{"compound": "Sc4Pt3Ga", "space_group": "R-3m", "system": "(11-20) surface, 11.6 Å film", "method": "r2SCAN", "electronic density of states near the Fermi level (within about 0.2 eV) [states/eV per atom]": 0.559}
{"compound": "trigonal Ag-Cu-Al compound Ag3Cu2Al3", "space_group": "#156", "method": "r2SCAN+D4", "electronic density of states near the Fermi level (within about 0.2 eV) [states/eV per atom]": 0.290}